tantalum metal (Ta) in Im-3m, migration of the Ru interstitial by PBEsol on r²SCAN geometries (remark: not checked against measurements; a lower path may be missing; activation energies built on it missed their lab check) -> migration barrier in all three dimensions 0.23 eV
monoclinic hafnium dioxide, vacancy–Si defect pair (V_{Hf}–Si_{Hf}), charge -4, C1 symmetry, local vibrational mode: the 3rd highest of 3, mainly a stretch of O-Si by DFT-r2SCAN (remark: may lie within the host's longitudinal optical band) -> mode kinetic energy fraction on O at 1.66 Å from the defect's Si 0.61, fractional contribution of the defect's silicon atom to the kinetic energy of the mode 0.21, mode kinetic energy fraction on O at 1.71 Å from the defect's Si 0.05